Task: estimate the DFT (LDA) result for a neutral vacant Ti site (Va_Ti) (site 3 of 4) in ZrTi₇N₄ in Amm2 (24-atom cell, chemical potentials of the pure elements) (remark: doubtful: it includes the strain energy of another functional's geometry).
Answer: formation enthalpy 4.41 eV

Q: What does rev-vdW-DF2 give for a neutral vacant O site (Va_O) (next to 1 Ti) in BaPbTi₂O₆ in I4mm (30-atom cell, chemical potentials of the pure elements) (remark: doubtful: it includes the strain energy of another functional's geometry)?
A: The formation enthalpy is 5.22 eV.

Task: estimate the DFT-PBE result for a neutral Li-on-Cu antisite defect (Li_Cu) in LiCuO in Cmme (24-atom cell, chemical potentials of the pure elements).
Answer: formation enthalpy -1.67 eV

Q: What does DFT (LDA) give for a neutral vacant O site (Va_O) (next to 2 Zr) in HfZrO₄ in P4̄m2 (24-atom cell, chemical potentials of the pure elements) (remark: doubtful: it includes the strain energy of another functional's geometry)?
A: The formation enthalpy is 6.72 eV.

Q: What does PBE+D3(BJ) give for a neutral vacant S site (Va_S) (next to 3 Ti) in TiMoS₂Se₂ in P3m1 (24-atom cell, chemical potentials of the pure elements)?
A: The formation enthalpy is 2.29 eV.

Task: estimate the DFT (r2SCAN) result for a neutral vacant Si site (Va_Si) (next to 4 Ge) in Si₃CGe₂ in P3m1 (24-atom cell, chemical potentials of the pure elements) (remark: doubtful: it includes the strain energy of another functional's geometry).
Answer: formation enthalpy 1.68 eV

Q: What does DFT-PBEsol give for a neutral Pt-on-Ni antisite defect (Pt_Ni) in PtNiAl₂ in I4/mmm (32-atom cell, chemical potentials of the pure elements)?
A: The formation enthalpy is -0.46 eV.

Q: What does PET-OMAD-S+D3(BJ) (machine-learned potential) give for a neutral In vacancy (site 1 of 3) in In3Al2P3As2 in Cm (30-atom cell, from the pure elements)?
A: The formation enthalpy is 3.53 eV.

Q: What does DFT-PBEsol give for a neutral Hf-on-Ti antisite defect (Hf_Ti) in HfTiO₄ in Pc (24-atom cell, chemical potentials of the pure elements) (remark: doubtful)?
A: The formation enthalpy is -0.97 eV.

Task: estimate the DFT (LDA) result for a neutral Cd vacancy in chalcopyrite CdSnAs2 in I-42d (32-atom cell, from the pure elements) (remark: doubtful: it includes the strain energy of another functional's geometry).
Answer: formation enthalpy 2.26 eV

Q: What does PET-OMat-S (machine-learned potential) give for a neutral vacant Se site (Va_Se) in SnGe₂SeTe₂ in P3m1 (24-atom cell, chemical potentials of the pure elements)?
A: The formation enthalpy is 2.09 eV.

Task: estimate the PET-OMAD-S (machine-learned potential) result for a neutral Te-on-Se antisite defect (Te_Se) in a sheet of HfSeTe (48-atom cell, chemical potentials of the pure elements).
Answer: formation enthalpy 0.75 eV

Task: estimate the vdW-DF-cx result for a neutral O vacancy (next to 2 Mg and 2 Zn) in MgZn2O3 in I-4m2 (30-atom cell, from the pure elements).
Answer: formation enthalpy 5.25 eV

Task: estimate the r2SCAN+D3(BJ) result for a neutral Sb vacancy (site 3 of 3) in BiSb3SeTe5 in Cm (30-atom cell, from the pure elements) (remark: doubtful: it includes the strain energy of another functional's geometry).
Answer: formation enthalpy 1.83 eV

Q: What does DFT-PBEsol give for a neutral Ge self-interstitial (Geᵢ) in β-Ge₃N₄ (28-atom simulation cell, Ge-rich chemical potentials) (remark: doubtful: it includes the strain energy of another functional's geometry)?
A: The formation enthalpy is 4.20 eV.

Q: What does MACE-MPA-0 (machine-learned potential) give for a neutral In self-interstitial (Inᵢ) in In₃Al₂As₃Sb₂ in Cm (30-atom cell, chemical potentials of the pure elements)?
A: The formation enthalpy is 1.72 eV.

Task: estimate the DFT-PBE result for a neutral vacant Si site (Va_Si) (site 2 of 5) in GeSi₇ in C2/m (32-atom simulation cell, Si-rich chemical potentials).
Answer: formation enthalpy 3.38 eV

Task: estimate the DFT-PBEsol result for neutral interstitial C (Cᵢ) in TaNbN in P3m1 (27-atom cell, chemical potentials of the pure elements).
Answer: formation enthalpy 0.01 eV

Q: What does DFT (r2SCAN) give for a neutral Sb-on-Se antisite defect (Sb_Se) (next to 1 Bi and 5 Sb) in a sheet of BiSb₃Se₂Te₄ (20-atom cell, chemical potentials of the pure elements) (remark: doubtful: it includes the strain energy of another functional's geometry)?
A: The formation enthalpy is 1.52 eV.

Task: estimate the DFT-PBEsol result for neutral interstitial H (Hᵢ) in rutile TiO₂ (24-atom simulation cell, O-rich chemical potentials).
Answer: formation enthalpy 0.15 eV

Task: estimate the PET-OMat-S (machine-learned potential) result for a neutral vacant Fe site (Va_Fe) in NiFeSb in R3m (24-atom cell, chemical potentials of the pure elements) (remark: doubtful).
Answer: formation enthalpy -0.54 eV

Q: What does r2SCAN+rVV10 give for a neutral H interstitial in CuCrS2 in R3m (28-atom cell, from the pure elements)?
A: The formation enthalpy is 0.99 eV.

Q: What does MACE-MPA-0 (machine-learned potential) give for a neutral As self-interstitial (Asᵢ) in In₂Ga₂PAs₃ in R3m (32-atom cell, chemical potentials of the pure elements)?
A: The formation enthalpy is 2.14 eV.

Q: What does DFT (r2SCAN) give for a neutral vacant Li site (Va_Li) in LiAg₂Al in Fm3̄m (32-atom cell, chemical potentials of the pure elements)?
A: The formation enthalpy is 1.37 eV.